{"formula": "InAsO3", "sg": "Pnma", "xc": "HSEsol", "formation energy from the elements [eV/atom]": -1.44}
{"formula": "ZrNbRh6", "sg": "P6_3/mmc, No. 194", "xc": "r2SCAN", "formation energy from the elements [eV/atom]": -0.65}
{"formula": "TmTaSi", "sg": "P4/nmm, No. 129", "xc": "r2SCAN", "formation energy from the elements [eV/atom]": -0.69}
{"formula": "AuGa", "sg": "Pnma, No. 62", "xc": "r2SCAN", "formation energy from the elements [eV/atom]": -0.22}
{"formula": "CaBi3", "sg": "Pm-3m, No. 221", "xc": "r2SCAN+rVV10", "formation energy from the elements [eV/atom]": -0.42}
{"formula": "CsSn2(AsO4)3", "sg": "R-3c, No. 167", "xc": "HSE06", "formation energy from the elements [eV/atom]": -1.49}
{"formula": "TaSbO4", "sg": "I4_1/amd, No. 141", "xc": "r2SCAN+rVV10", "formation energy from the elements [eV/atom]": -2.12}
{"formula": "Sr6BiAl(BO3)6", "sg": "R-3", "xc": "r2SCAN", "formation energy from the elements [eV/atom]": -2.93}